La2SbO5 (P-1); r²SCAN+rVV10; volume: 16 Å³ per atom
orthorhombic MoMnC (Pna2₁); r2SCAN; volume: 12 Å³ per atom
YHf3N3 (R-3m); r2SCAN; volume: 14 Å³ per atom
Ni4PtCu (Amm2); r2SCAN; volume: 12 Å³ per atom